* ordered CdSe0.2Te0.8 [R3m], biaxially strained by -2% in the (0001) plane: PET-OMat-S (machine-learned potential) lowest optical phonon at the zone centre (negative if imaginary) 20.33 cm⁻¹
* La2PtAl3 [R-3m], pressure: 1 GPa: HSEsol lowest optical phonon at the zone centre (negative if imaginary) 86.98 cm⁻¹
* Ca2CoO3 [Immm]: rigid-ion Morse (force field) (remark: doubtful: it relaxed to a cell whose proportions differ from the given one's by over 8%) lowest optical phonon at the zone centre (negative if imaginary) -119.7 cm⁻¹
* Ba2Sr2AsSbCl2 [P2/m]: MACE-MPA-0 (machine-learned potential) lowest optical phonon at the zone centre (negative if imaginary) -36.52 cm⁻¹